Calculated properties

TiZrHf2O8 in P1, No. 1 was studied in RPBE, where its enthalpy of mixing ΔH_mix from the Pc end members HfZrO4 and HfTiO4 equals 9.867 meV/atom.